DFT results

PBEsol on HSE06 bands+SOC run on ordered Sc₀.₇₅In₀.₂₅N (space group I4/mmm), uniaxially strained by +1% along [001] finished: electron mobility at 300 K (mean over directions) = 376.9 cm²/(V s), electron mobility at 300 K (along the stress) = 69.70 cm²/(V s), electron mobility at 300 K (across the stress, on average) = 530.5 cm²/(V s), hole mobility at 300 K (mean over directions) = 146.8 cm²/(V s), hole mobility at 300 K (along the stress) = 0.941 cm²/(V s), hole mobility at 300 K (across the stress, on average) = 219.7 cm²/(V s)
PBEsol on HSE06 bands+SOC run on N₃WY (space group Pm), (001) plane strained biaxially by +1.2% finished: electron mobility at 300 K (mean over directions) = 86.98 cm²/(V s), electron mobility at 300 K (in the strained plane, on average) = 115.2 cm²/(V s), electron mobility at 300 K (normal to the strained plane) = 30.49 cm²/(V s), hole mobility at 300 K (mean over directions) = 61.66 cm²/(V s), hole mobility at 300 K (in the strained plane, on average) = 78.84 cm²/(V s), hole mobility at 300 K (normal to the strained plane) = 27.31 cm²/(V s)
PBEsol on HSE06 bands+SOC run on B1 magnesium selenide, (110) plane strained biaxially by +3% finished: electron mobility at 300 K (mean over directions) = 116.3 cm²/(V s), electron mobility at 300 K (in the strained plane, on average) = 117.4 cm²/(V s), electron mobility at 300 K (normal to the strained plane) = 114.1 cm²/(V s), hole mobility at 300 K (mean over directions) = 33.27 cm²/(V s), hole mobility at 300 K (in the strained plane, on average) = 17.57 cm²/(V s), hole mobility at 300 K (normal to the strained plane) = 64.66 cm²/(V s)
PBEsol on HSE06 bands+SOC run on AlGaP₃Tl (space group P3m1) finished: electron mobility at 300 K (mean over directions) = 2149 cm²/(V s), electron mobility at 300 K (in the basal plane) = 2284 cm²/(V s), electron mobility at 300 K (along c) = 1878 cm²/(V s), hole mobility at 300 K (mean over directions) = 159.4 cm²/(V s), hole mobility at 300 K (in the basal plane) = 224.6 cm²/(V s), hole mobility at 300 K (along c) = 28.98 cm²/(V s)
PBEsol on HSE06 bands+SOC run on AuH₂Li (space group R3̄m), uniaxially strained by +3% along [0001] finished: electron mobility at 300 K (mean over directions) = 1407 cm²/(V s), electron mobility at 300 K (along the stress) = 328.8 cm²/(V s), electron mobility at 300 K (across the stress, on average) = 1946 cm²/(V s)
PBEsol on HSE06 bands+SOC run on ordered Si₀.₅Ge₀.₅ (space group Imm2) (remark: doubtful) finished: electron mobility at 300 K (mean over directions) = 4836 cm²/(V s), electron mobility at 300 K (in the strained plane, on average) = 4227 cm²/(V s), electron mobility at 300 K (normal to the strained plane) = 6056 cm²/(V s), hole mobility at 300 K (mean over directions) = 1707 cm²/(V s), hole mobility at 300 K (in the strained plane, on average) = 1332 cm²/(V s), hole mobility at 300 K (normal to the strained plane) = 2457 cm²/(V s)
PBEsol on HSE06 bands+SOC run on SSeW (space group R3m), P = 6 GPa finished: electron mobility at 300 K (mean over directions) = 983.9 cm²/(V s), electron mobility at 300 K (in the basal plane) = 866.4 cm²/(V s), electron mobility at 300 K (along c) = 1219 cm²/(V s), hole mobility at 300 K (mean over directions) = 742.5 cm²/(V s), hole mobility at 300 K (in the basal plane) = 939.3 cm²/(V s), hole mobility at 300 K (along c) = 348.8 cm²/(V s)
PBEsol on HSE06 bands+SOC run on Al₂CS (space group P4̄m2), P = 3 GPa finished: electron mobility at 300 K (mean over directions) = 909.2 cm²/(V s), electron mobility at 300 K (in the basal plane) = 901.4 cm²/(V s), electron mobility at 300 K (along c) = 925.0 cm²/(V s), hole mobility at 300 K (mean over directions) = 181.9 cm²/(V s), hole mobility at 300 K (in the basal plane) = 123.6 cm²/(V s), hole mobility at 300 K (along c) = 298.6 cm²/(V s)
PBEsol on HSE06 bands+SOC run on CSSc₂ (space group R3m), (0001) plane strained biaxially by +2% finished: electron mobility at 300 K (mean over directions) = 343.9 cm²/(V s), electron mobility at 300 K (in the strained plane, on average) = 415.7 cm²/(V s), electron mobility at 300 K (normal to the strained plane) = 200.4 cm²/(V s)
PBEsol on HSE06 bands+SOC run on GePbS₄ (space group I4̄) finished: electron mobility at 300 K (mean over directions) = 16.67 cm²/(V s), electron mobility at 300 K (in the basal plane) = 18.67 cm²/(V s), electron mobility at 300 K (along c) = 12.66 cm²/(V s)
PBEsol on HSE06 bands+SOC run on TeS2 (space group C2), +1.2% biaxial strain in the (100) plane finished: electron mobility at 300 K (mean over directions) = 22.43 cm²/(V s), electron mobility at 300 K (in the strained plane, on average) = 26.52 cm²/(V s), electron mobility at 300 K (normal to the strained plane) = 14.24 cm²/(V s), hole mobility at 300 K (mean over directions) = 54.44 cm²/(V s), hole mobility at 300 K (in the strained plane, on average) = 66.70 cm²/(V s), hole mobility at 300 K (normal to the strained plane) = 29.91 cm²/(V s)
PBEsol on HSE06 bands+SOC run on AlAsSeZn (space group R3m), (0001) plane strained biaxially by -1% finished: electron mobility at 300 K (mean over directions) = 1057 cm²/(V s), electron mobility at 300 K (in the strained plane, on average) = 986.6 cm²/(V s), electron mobility at 300 K (normal to the strained plane) = 1197 cm²/(V s), hole mobility at 300 K (mean over directions) = 160.7 cm²/(V s), hole mobility at 300 K (in the strained plane, on average) = 213.4 cm²/(V s), hole mobility at 300 K (normal to the strained plane) = 55.41 cm²/(V s)
PBEsol on HSE06 bands+SOC run on ordered MgS₀.₅Te₀.₅ (space group R3m) finished: electron mobility at 300 K (mean over directions) = 247.8 cm²/(V s), electron mobility at 300 K (in the basal plane) = 235.6 cm²/(V s), electron mobility at 300 K (along c) = 272.1 cm²/(V s), hole mobility at 300 K (mean over directions) = 40.89 cm²/(V s), hole mobility at 300 K (in the basal plane) = 60.59 cm²/(V s), hole mobility at 300 K (along c) = 1.479 cm²/(V s)
PBEsol on HSE06 bands+SOC run on BaLi₄Sb₂ (space group R3̄m) finished: electron mobility at 300 K (mean over directions) = 75.18 cm²/(V s), electron mobility at 300 K (in the basal plane) = 69.63 cm²/(V s), electron mobility at 300 K (along c) = 86.29 cm²/(V s), hole mobility at 300 K (mean over directions) = 109.5 cm²/(V s), hole mobility at 300 K (in the basal plane) = 137.8 cm²/(V s), hole mobility at 300 K (along c) = 52.97 cm²/(V s)
PBEsol on HSE06 bands+SOC run on ZrGeO₄ (zirconium orthogermanate) (space group Cmmm), uniaxially strained by -1.5% along [100] finished: electron mobility at 300 K (mean over directions) = 185.2 cm²/(V s), electron mobility at 300 K (along the stress) = 185.0 cm²/(V s), electron mobility at 300 K (across the stress, on average) = 185.3 cm²/(V s)
PBEsol on HSE06 bands+SOC run on wurtzite beryllium monoxide (space group P6₃mc) finished: electron mobility at 300 K (mean over directions) = 455.9 cm²/(V s), electron mobility at 300 K (in the basal plane) = 448.1 cm²/(V s), electron mobility at 300 K (along c) = 471.6 cm²/(V s), electron mobility at 300 K (along the stress) = 448.1 cm²/(V s), electron mobility at 300 K (across the stress, on average) = 459.9 cm²/(V s)
PBEsol on HSE06 bands+SOC run on AsGa₃P₂ (space group P3m1), (0001) plane strained biaxially by -1.5% finished: electron mobility at 300 K (mean over directions) = 238.2 cm²/(V s), electron mobility at 300 K (in the strained plane, on average) = 202.0 cm²/(V s), electron mobility at 300 K (normal to the strained plane) = 310.7 cm²/(V s), hole mobility at 300 K (mean over directions) = 518.6 cm²/(V s), hole mobility at 300 K (in the strained plane, on average) = 717.7 cm²/(V s), hole mobility at 300 K (normal to the strained plane) = 120.5 cm²/(V s)
PBEsol on HSE06 bands+SOC run on IrNaS₂ (space group R3m) finished: electron mobility at 300 K (mean over directions) = 135.6 cm²/(V s), electron mobility at 300 K (in the basal plane) = 158.8 cm²/(V s), electron mobility at 300 K (along c) = 89.24 cm²/(V s), hole mobility at 300 K (mean over directions) = 18.21 cm²/(V s), hole mobility at 300 K (in the basal plane) = 21.18 cm²/(V s), hole mobility at 300 K (along c) = 12.27 cm²/(V s)
PBEsol on HSE06 bands+SOC run on ScInAl2N4 (space group C2/m) finished: electron mobility at 300 K (mean over directions) = 180.2 cm²/(V s), electron mobility at 300 K (in the strained plane, on average) = 232.9 cm²/(V s), electron mobility at 300 K (normal to the strained plane) = 74.57 cm²/(V s)
PBEsol on HSE06 bands+SOC run on ordered Mg₀.₂₅Zn₀.₇₅O (space group P3m1), uniaxially strained by +1.5% along [0001] finished: electron mobility at 300 K (mean over directions) = 250.4 cm²/(V s), electron mobility at 300 K (along the stress) = 222.3 cm²/(V s), electron mobility at 300 K (across the stress, on average) = 264.4 cm²/(V s)
PBEsol on HSE06 bands+SOC run on BaInSb (space group P3m1) finished: electron mobility at 300 K (mean over directions) = 87.65 cm²/(V s), electron mobility at 300 K (in the basal plane) = 110.9 cm²/(V s), electron mobility at 300 K (along c) = 41.09 cm²/(V s), hole mobility at 300 K (mean over directions) = 270.4 cm²/(V s), hole mobility at 300 K (in the basal plane) = 329.2 cm²/(V s), hole mobility at 300 K (along c) = 152.9 cm²/(V s)
PBEsol on HSE06 bands+SOC run on Ca₂N₂Sr (space group P3̄m1) finished: electron mobility at 300 K (mean over directions) = 156.6 cm²/(V s), electron mobility at 300 K (in the basal plane) = 142.2 cm²/(V s), electron mobility at 300 K (along c) = 185.5 cm²/(V s)
PBEsol on HSE06 bands+SOC run on InGaZnO₄ (indium gallium zinc oxide) (space group R3m) finished: electron mobility at 300 K (mean over directions) = 327.8 cm²/(V s), electron mobility at 300 K (in the basal plane) = 348.0 cm²/(V s), electron mobility at 300 K (along c) = 287.5 cm²/(V s) [lab value: InGaZnO4 (amorphous): electron mobility = 10 cm²/(V s) (Hall mobility, low-quality film (low laser fluence), annealed at 400 C), electron mobility = 15 cm²/(V s) (Hall mobility, high-quality film, as deposited, 3-5e19 carriers per cm3)]
PBEsol on HSE06 bands+SOC run on wurtzite GaP (space group P63mc), +3.6% biaxial strain in the (10-10) plane finished: electron mobility at 300 K (mean over directions) = 253.7 cm²/(V s), electron mobility at 300 K (in the strained plane, on average) = 350.0 cm²/(V s), electron mobility at 300 K (normal to the strained plane) = 60.98 cm²/(V s), hole mobility at 300 K (mean over directions) = 375.8 cm²/(V s), hole mobility at 300 K (in the strained plane, on average) = 170.1 cm²/(V s), hole mobility at 300 K (normal to the strained plane) = 787.0 cm²/(V s) [lab value: unstrained GaP (F-43m): electron mobility = 190 cm²/(V s) (300 K, Hall mobility, highest experimental value); unstrained GaP (sphalerite, F-43m): hole mobility = 150 cm²/(V s) (293 K)]